r²SCAN+rVV10 predicts that CdIn2GeP4 (I-42m) has a density of 4.69 g/cm³, an energy above competing phases of 5 meV/atom and a cohesive energy of 3.36 eV/atom.

r²SCAN gives NdThCo4 (Pmmm) a density of 9.01 g/cm³, an energy above competing phases of 24 meV/atom and a states at Fermi level of 0.66 per eV per atom.

r²SCAN gives Hf4Fe2In5 (P2/m) a density of 10.52 g/cm³, an energy above competing phases of 7 meV/atom, a cohesive energy of 4.50 eV/atom and a states at Fermi level of 0.40 per eV per atom.

r²SCAN+rVV10 predicts that SrGeSe2 (Pmc2_1) has a density of 5.11 g/cm³, an energy above competing phases of 43 meV/atom and a cohesive energy of 4.14 eV/atom.

r²SCAN+rVV10 gives Ag2InGaSe4 (I-4) a density of 5.71 g/cm³, an energy above competing phases of 1 meV/atom and a cohesive energy of 3.36 eV/atom.

r²SCAN+rVV10 predicts that PtSnTe (Pca2_1) has a density of 10.59 g/cm³, an energy above competing phases of -100 meV/atom and a cohesive energy of 4.61 eV/atom.

r²SCAN gives Rb2Cd17 (R-3m) a density of 7.40 g/cm³, an energy above competing phases of 43 meV/atom, a cohesive energy of 1.08 eV/atom and a states at Fermi level of 0.35 per eV per atom.

r²SCAN predicts that LiMg6Ga (Amm2) has a density of 2.23 g/cm³, an energy above competing phases of 50 meV/atom, a cohesive energy of 1.89 eV/atom and a states at Fermi level of 0.31 per eV per atom.

Measurements on Bi2WO6 (Pca21) find a density of 9.5 g/cm³. r²SCAN predicts that bismuth tungsten oxide (Bi2WO6) (Aea2) has a density of 9.23 g/cm³, an energy above competing phases of -44 meV/atom and a cohesive energy of 5.13 eV/atom.

r²SCAN gives MnCo2Ni8 (C2/m) a density of 8.97 g/cm³, an energy above competing phases of 24 meV/atom, a cohesive energy of 4.60 eV/atom and a states at Fermi level of 0.78 per eV per atom.

r²SCAN predicts that Ir2AuBe3 (P4/mmm) has a density of 14.69 g/cm³, an energy above competing phases of -16 meV/atom, a cohesive energy of 5.36 eV/atom and a states at Fermi level of 0.17 per eV per atom.

r²SCAN predicts that Ca4HfN4 (P-1) has a density of 4.34 g/cm³, an energy above competing phases of -16 meV/atom and a cohesive energy of 5.11 eV/atom.

r²SCAN predicts that Ca3SbBO3 (P6_3/mmc) has a density of 3.43 g/cm³, an energy above competing phases of -42 meV/atom and a cohesive energy of 5.54 eV/atom.

r²SCAN predicts that YMg3Rh (P2_1/m) has a density of 4.03 g/cm³, an energy above competing phases of 20 meV/atom, a cohesive energy of 3.32 eV/atom and a states at Fermi level of 0.43 per eV per atom.

r²SCAN predicts that Ca3Bi2O7 (Cmc2_1) has a density of 6.10 g/cm³, an energy above competing phases of 64 meV/atom, a cohesive energy of 4.72 eV/atom and a states at Fermi level of 0.21 per eV per atom.

r²SCAN predicts that CdBeS2 (I-42d) has a density of 4.04 g/cm³, an energy above competing phases of 35 meV/atom and a cohesive energy of 3.67 eV/atom.

In experiments on Cu4O3 (I41/amd), the density is 6.04 g/cm³ (paramelaconite, tetragonal). r²SCAN predicts that paramelaconite (Cu4O3) has a density of 6.06 g/cm³, an energy above competing phases of 13 meV/atom and a cohesive energy of 4.09 eV/atom.

r²SCAN gives Al5Si (Cmmm) a density of 2.91 g/cm³, an energy above competing phases of 96 meV/atom, a cohesive energy of 3.68 eV/atom and a states at Fermi level of 0.36 per eV per atom.

r²SCAN+rVV10 gives Bi3ScO6 (R-3) a density of 8.09 g/cm³, an energy above competing phases of 65 meV/atom and a cohesive energy of 4.82 eV/atom.

r²SCAN predicts that Ir2Ag (P-3m1) has a density of 18.09 g/cm³, an energy above competing phases of 227 meV/atom, a cohesive energy of 5.48 eV/atom and a states at Fermi level of 0.80 per eV per atom.

r²SCAN gives Ti3VC4 (R-3m) a density of 5.14 g/cm³, an energy above competing phases of 12 meV/atom, a cohesive energy of 7.02 eV/atom and a states at Fermi level of 0.29 per eV per atom.

r²SCAN gives Sr5Ag2O8 (I4/mmm) a density of 5.78 g/cm³, an energy above competing phases of -12 meV/atom and a cohesive energy of 4.62 eV/atom.

r²SCAN+rVV10 gives Bi2Sn2Te5 (P-3m1) a density of 7.11 g/cm³, an energy above competing phases of 3 meV/atom and a cohesive energy of 3.00 eV/atom.

When ZnTe (F-43m) is measured, the density is 5.72 g/cm³ (cubic, 298 K) and the cohesive energy is 2.25 eV per atom (298 K). r²SCAN+rVV10 predicts that zinc-blende ZnTe has a density of 5.67 g/cm³, an energy above competing phases of -365 meV/atom and a cohesive energy of 2.61 eV/atom.

In experiments on ZrTe2 (P-3m1), the density is 6.38 g/cm³. rev-vdW-DF2 predicts that 1T-zirconium(IV) telluride (P-3m1) has a density of 6.44 g/cm³, an energy above competing phases of -52 meV/atom and a states at Fermi level of 0.32 per eV per atom.

rev-vdW-DF2 gives SrSbSe2F (P4/nmm) a density of 5.30 g/cm³, an energy above competing phases of 5 meV/atom and a states at Fermi level of 0.01 per eV per atom.

r²SCAN+rVV10 predicts that CuIn2PSe2 (I-4m2) has a density of 5.41 g/cm³, an energy above competing phases of 12 meV/atom and a cohesive energy of 3.53 eV/atom.

r²SCAN+rVV10 gives MnTa3S6 (P6_322) a density of 7.29 g/cm³, an energy above competing phases of -34 meV/atom, a cohesive energy of 5.99 eV/atom and a states at Fermi level of 0.27 per eV per atom.

r²SCAN predicts that IrWO6 (P2_1/c) has a density of 7.66 g/cm³, an energy above competing phases of 113 meV/atom, a cohesive energy of 5.42 eV/atom and a states at Fermi level of 0.15 per eV per atom.

r²SCAN+rVV10 gives V2Se3 (C2/m) a density of 5.57 g/cm³, an energy above competing phases of 158 meV/atom and a cohesive energy of 4.45 eV/atom.

r²SCAN+U predicts that Ni2InNbO6 (R3) has a density of 6.31 g/cm³ and an energy above competing phases of 43 meV/atom.

r²SCAN predicts that AuInSe2 (Cc) has a density of 6.99 g/cm³, an energy above competing phases of 25 meV/atom and a cohesive energy of 3.17 eV/atom.